First-principles data

AgPS in Pnma, #62, at p = 4.5 GPa
functional: WC
electronic DOS in a window of about ±0.4 eV centered on the Fermi energy: 0.069 states/eV per atom

MgCdZn2S4 in Cm
functional: HSEsol
bulk modulus B<sub>0</sub>: 72 GPa